First-principles data

Within DFT-r2SCAN, Ge2TiZr (Cmmm) (at 5 gigapascals) is found to have a volume per atom of 17.0 A^3/atom.
Cu3Ni2 (C2/m) (-3% [100] uniaxial strain) was studied in DFT-r2SCAN, where its volume per atom equals 10.9 A^3/atom.